First-principles data

compound; case; method; remark; closest O(ads)–Mo(surf) contact [angstrom]; C–H bond length in the adsorbate [angstrom]; C–O bond length in the adsorbate [angstrom]
CH3O adsorbed on Mo(110) precovered with 5.3 I per nm²; 1.12 nm² cell; rev-vdW-DF2; the layer rearranges into a higher form than its reference, and a lower one may exist; 2.10; 1.10; 1.44